Simulation summary

compound, symmetry, theory, result
rhombohedral CaSn2I6 (calcium tin iodide), "R-3m, #166", r²SCAN+rVV10, valence-band separation E_v1 − E_v2 0.02 eV
Y2FeGaC, P4/mmm, DFT (r2SCAN), CIELAB lightness L* 76; a* -1; CIELAB yellow-blue coordinate b* 2; CIELAB chroma 2
orthorhombic Co2AsP, "Pmn21, #31", DFT (r2SCAN), worst-axis ρ_0λ 25.6 ×10⁻¹⁶ Ω m²; spin polarization of the current 23 %
rhombohedral Na4Ce3HoS8 (sodium cerium holmium sulfide), "R-3m, #166", DFT (r2SCAN), in-plane (ab) electron effective mass 1.3 m_e; electron mass parallel to the c-axis 1.2 m_e
tetragonal TiVH4 (titanium vanadium hydride), "P4/mmm, #123", DFT (r2SCAN), mean Bader effective charge Q_B of Ti 1.52 e; mean Bader effective charge Q_B of V 1.24 e; mean Bader effective charge Q_B of H -0.69 e
GdDyZn2As2O2, P4mm, DFT (r2SCAN), V/N 17.3 Å³/atom
Y2Sc2Sn2C, I4/mmm, DFT (r2SCAN), zz component of the Y electric-field-gradient tensor in its principal axis system -7.47 ×10²¹ V/m²; yttrium electric field gradient (EFG) asymmetry parameter 0.00; zz component of the Sc electric-field-gradient tensor in its principal axis system -10.3 ×10²¹ V/m²; scandium electric field gradient (EFG) asymmetry parameter 0.04; magnitude of the Sc quadrupole coupling constant 54.7 MHz; Sc NQR frequency ν_NQR (highest line) 11.7 MHz
rhombohedral Na4Y3InO8 (sodium yttrium indium oxide), "R-3m, #166", hybrid DFT (HSE06), calculated E_gap with SO coupling 4.47 eV
SrLa2Ru, R-3m, DFT (r2SCAN), La 5d PDOS per atom integrated over occupied states 2.1; normalized first moment of the occupied La 5d projected density of states about E_F -1.59 eV; La 4f PDOS per atom integrated over occupied states 0.2; normalized first moment of the occupied La 4f projected density of states about E_F -1.58 eV; Ru 4d PDOS per atom integrated over occupied states 7.5; normalized first moment of the occupied Ru 4d projected density of states about E_F -1.81 eV
rhombohedral PbGe2I6, "R-3m, #166", r²SCAN+rVV10, m_e* 0.39 m_e
Er2CdGe2, P4/mbm, DFT (r2SCAN), intraband plasma frequency 3.01 eV; rms Fermi velocity ⟨v_F²⟩^(1/2) 5.28 ×10⁵ m/s; ρ_0 × λ 30.2 ×10⁻¹⁶ Ω m²; plasma frequency along the direction where it is lowest 2.71 eV; Drude plasma energy (maximum over directions) 3.54 eV; figure of merit ρλ along the optimal transport axis 20.4 ×10⁻¹⁶ Ω m²
triclinic pentavanadium octasulfide, "P-1, #2", DFT (r2SCAN), elastic constant C44 48.1 GPa; elastic constant C55 48.4 GPa; elastic constant C66 47.0 GPa; elastic constant C14 -0.6 GPa; elastic constant C15 6.7 GPa; elastic constant C16 -0.6 GPa
rhombohedral HfNF, "R-3m, #166", DFT (r2SCAN), Hf 5d PDOS per atom integrated over occupied states 1.8; occupied Hf 5d band center relative to the valence band maximum -3.32 eV; N 2p PDOS per atom integrated over occupied states 4.2; occupied N 2p band center relative to the valence band maximum -2.11 eV; F 2p PDOS per atom integrated over occupied states 5.6; occupied F 2p band center relative to the valence band maximum -5.46 eV
Ga2Te2Se, Imm2, r²SCAN+rVV10, minimum gallium–selenium bond distance d_min 2.35 Å; minimum gallium–tellurium bond distance d_min 2.64 Å
orthorhombic C13H14Cl2CoN2, "Imm2, #44", r²SCAN+rVV10 shifted to the HSE06 gap, lowest photon energy with direct absorption coefficient α_dir ≥ 1 μm⁻¹ 3.78 eV; calculated absorption onset relative to the band gap 0.20 eV; lowest photon energy with direct absorption coefficient α_dir ≥ 10 μm⁻¹ 4.37 eV; direct-transition absorption coefficient α(589 nm) 0.00 per μm; theoretical maximum power conversion efficiency of a 0.5 μm thick solar cell from direct absorption 0.3 %
monoclinic Cs3La2PuTe6 (cesium lanthanum plutonium telluride), "C2/m, #12", r²SCAN+rVV10, Pu 5f PDOS per atom integrated over occupied states 5.3; occupied Pu 5f band center relative to the valence band maximum -0.64 eV; Te 5s PDOS per atom integrated over occupied states 1.7; occupied Te 5s band center relative to the valence band maximum -10.13 eV; Te 5p PDOS per atom integrated over occupied states 4.8; occupied Te 5p band center relative to the valence band maximum -1.61 eV